At the r²SCAN level, strontium zinc oxide (#62) shows a formation energy of -2.3 eV/atom.
At the r²SCAN level, B<sub>2</sub>PaW (#62) shows a formation energy of -0.4 eV/atom.
According to r²SCAN, BNb<sub>2</sub>Si<sub>3</sub>Zr<sub>3</sub> (#193) has a formation energy of -0.9 eV/atom.
According to r²SCAN, Cl<sub>6</sub>Li<sub>2</sub>U (#162) has a formation energy of -2.1 eV/atom.
According to r²SCAN, BiO<sub>6</sub>Ti<sub>2</sub>Tl (#107) has a formation energy of -2.4 eV/atom.
According to r²SCAN, Ca<sub>7</sub>GeN<sub>6</sub> (#60) has a formation energy of -1.0 eV/atom.
At the r2SCAN+rVV10 level, calcium thiocyanate (#12) shows a formation energy of -0.5 eV/atom.
According to r²SCAN, MnPdSi (P-62m) has a formation energy of -0.5 eV/atom.
At the r2SCAN+rVV10 level, tellurium dioxide (#88) shows a formation energy of -1.1 eV/atom. In the lab, TeO2 (P41212) shows a formation enthalpy of -322.4 kJ/mol (298 K).
At the r²SCAN level, Sr2Be2AsP3 (Imm2) shows a formation energy of -0.8 eV/atom.
At the r2SCAN+rVV10 level, Ga2Se2S (Imm2) shows a formation energy of -0.7 eV/atom.
At the r²SCAN level, Cl<sub>3</sub>Li<sub>2</sub>Na (#36) shows a formation energy of -2.0 eV/atom.
At the r2SCAN+rVV10 level, KLiBe2F6 (P42/n) shows a formation energy of -3.4 eV/atom.
At the r²SCAN level, CO<sub>4</sub>Sr<sub>2</sub> (#38) shows a formation energy of -2.5 eV/atom.
At the r²SCAN level, CaAl2B6 (Pbam) shows a formation energy of -0.2 eV/atom.
According to r²SCAN, BaO<sub>5</sub>PbSc<sub>2</sub> (#99) has a formation energy of -3.0 eV/atom.
At the r²SCAN level, sodium arsenide (#194) shows a formation energy of -0.6 eV/atom. In experiments on it, the formation enthalpy is -205 kJ/mol (single crystal, 298.15 K).
According to r²SCAN, tungsten oxytribromide (#136) has a formation energy of -1.1 eV/atom. Experiment gives WOBr3 (phase not stated) a formation enthalpy of -527 kJ/mol (single crystal).
According to r2SCAN+D4, BiGaS2 (Fd-3m) has a formation energy of -0.3 eV/atom.
At the r²SCAN level, Si<sub>2</sub>Tc<sub>2</sub>Y (#139) shows a formation energy of -0.7 eV/atom.
According to r²SCAN, GaHgInTe<sub>4</sub> (#82) has a formation energy of -0.4 eV/atom.
According to r2SCAN+rVV10, B<sub>2</sub>O<sub>6</sub>S (#122) has a formation energy of -2.0 eV/atom.
According to r²SCAN, CoLi<sub>2</sub>Si (#216) has a formation energy of -0.2 eV/atom.
According to GGA-PBEsol, F<sub>3</sub>LiNa<sub>2</sub> (#12) has a formation energy of -2.7 eV/atom.